DFT results

Crystal	Symmetry	System	Method	Work function φ [eV]
SrPb	Cmcm	(001) surface, ending in SrPb over SrPb	DFT-r2SCAN	3.3
TiTa3N4	Pm-3m	(111) facet, top layer a half-occupied layer of N, then TiTa3	DFT-r2SCAN	5.1
La5RuSn2	Pbam	(110) surface, ending in half a plane of La over Sn	DFT-r2SCAN	2.8
SmRu2Ge2	I4/mmm	(101) facet, top layer Ge, then Ru	DFT-r2SCAN	4.7
Ni5Ge	C2/m	(001) facet, top layer a half-occupied layer of Ge, then Ni	DFT-r2SCAN	4.7
CaSi3	I4/mmm	(101) facet, top layer 2 Si, then Ca	DFT-r2SCAN	4.4
Ba2SmCu3O6	P4/mmm	(001) facet, top layer Ba, then O	DFT-r2SCAN	2.7
Heusler Pd2TiSn	Fm-3m	(110) surface, ending in Pd2TiSn over Pd2TiSn	DFT-r2SCAN	4.4